Computed values

Within ωB97M-V//ωB97X-D3(BJ), the reaction ZrCl$_{4}$(AsH$_{3}$)(g) + e⁻ → ZrCl$_{4}$⁻(g) + AsH$_{3}$⁺(g) + e⁻ (remark: not checked against measurements) is found to have a thermodynamic threshold (T = 0 K) of 8.30 eV.

the gas-phase dissociative ionization e⁻ + Zr(OMe)3(SMe) → Zr(OMe)3⁺ + SMe + 2 e⁻ was studied in ωB97M-V//ωB97X-D3(BJ) (remark: not checked against measurements), where its thermodynamic threshold (T = 0 K) equals 9.50 eV.